DFT results

crystal, case, functional, remark, base-10 logarithm of the Arrhenius A factor for reaction from the adsorbed precursor state in s⁻¹ at 250 °C, base-10 logarithm of the unimolecular rate constant from the adsorbed state in s⁻¹ at 250 °C
amorphous HfO2 with 6.7 OH/nm², "reaction Ru(cymene)(chd) → Ru(cymene)* + chd (Ru(cymene)(chd) = (1,3-cyclohexadiene)(p-cymene)ruthenium), 1.19 nm² cell, gas at 10 Pa", transition-state theory on r2SCAN+rVV10, this method missed its lab check on sticking probabilities; a lower path may exist; crowded by its periodic images; one patch of a glass that a learned potential made; with estimated vibrations, 11.9, -19.4